Calculated properties

At the r2SCAN+rVV10 level, the reaction SiMe3(NMe2) → SiMe3* + NMe2* (dissociative adsorption) on GaN(10-10) surface without adsorbates (0.99 nm² supercell) shows a QTAIM (Bader) charge of the reacting Ga atom at the transition state of 1.67 e and a QTAIM (Bader) charge of the reacting Si atom at the transition state of 2.90 e.

According to HSE06 on r2SCAN geometries, an O atom (bonded to 2 In and 1 Ga at 1.80 to 2.18 Å) in amorphous indium-gallium oxide (1:1 In:Ga) (pristine, quenched model 2) (remark: such values missed their lab check; a learned potential made the glass; the sign means little, as η is near 1) has a nuclear quadrupole coupling constant C_Q of ¹⁷O of 5.97 MHz.

According to harmonic transition-state theory on RPBE//rev-vdW-DF2, *CHNH → *CNH + *H over Ru(10-11) has a log₁₀ of the forward rate constant kf (s⁻¹) at 200 °C of 6.4, a log₁₀ of the forward rate constant kf (s⁻¹) at 300 °C of 7.7, a log₁₀ of the forward rate constant kf (s⁻¹) at 400 °C of 8.6 and a log₁₀(k_−1/s⁻¹), reverse step, per site with θ = 1 for each reacting adsorbate, T = 300 °C of 6.0.

According to LAK on r2SCAN geometries, a Ga atom (bonded to 5 O; 3.89 Å from the defect) at an O vacancy (charge 0; the missing O was bonded to 2 In and 2 Zn; nearest metals In at 1.7 Å, Zn at 1.9 Å, In at 2.1 Å, Zn at 2.1 Å and Ga at 3.4 Å) in amorphous InGaZnO4 of low density (5.24 g/cm³) (remark: such values missed their lab check; a learned potential made the glass) has a ⁷¹Ga C_Q of -16.4 MHz.

According to ωB97M-V//ωB97X-D3(BJ), the gas-phase dissociative electron attachment e⁻ + tBu-amd → CH3C(N)NC(CH3)3⁻ + tBu (parent molecule: the neutral radical of the N,N'-di-tert-butylacetamidinato ligand) (remark: not checked against measurements) has a 0 K thermochemical limit for the reaction of 0.92 eV.

At the rev-vdW-DF2//r2SCAN+rVV10 level, the reaction O-H* + TiCl4 → O-TiCl3* + HCl on amorphous TiO2 with 4.1×10¹⁴ OH/cm² (surface cell area 1.46 nm²) (remark: r2SCAN+rVV10 missed its lab check on barriers; a higher saddle may lie on the way; one patch of a glass that a learned potential made; the adsorbed molecule has a nearly broken bond) shows a transition-state energy relative to the adsorbed state of 0.42 eV.

According to HSE06 on r2SCAN geometries, an O atom (bonded to 1 In, 2 Ga and 1 Zn; 3.33 Å from the defect) at an O vacancy holding one H (charge -1; as H on metal; the missing O was bonded to 2 In, 1 Ga and 1 Zn; nearest metals Zn at 1.9 Å, In at 2.0 Å, In at 2.5 Å, Ga at 2.6 Å and Zn at 3.2 Å) in amorphous mixed oxide of indium, gallium and zinc in the atomic proportions 2:1:2 (remark: such values missed their lab check; a learned potential made the glass; metals trap two of the electrons, and in HSE06 such forms are almost never as stable as charge +1) has a nuclear quadrupole coupling constant C_Q of ¹⁷O of -3.72 MHz.

At the HSE06 hybrid DFT level, interstitial F next to interstitial H in monoclinic HfO2 (P21/c) (charge -1, spin 1/2, about C1 symmetry, nucleus: Hf with 7 O at 2.07 to 2.25 Å, 3.19 Å from the atom with the most spin) (remark: hardly checked against measurements for such a metal; this charge is never the stable one; the orbital term is left out, and may be large; the isotropic part lacks core polarization) shows a ¹⁷⁷Hf principal hyperfine coupling constant (smallest in magnitude) of -8.00 MHz, an intermediate-magnitude principal value of the ¹⁷⁷Hf hyperfine tensor of -23.6 MHz and a principal component of A(¹⁷⁷Hf) with the largest absolute value of -26.1 MHz.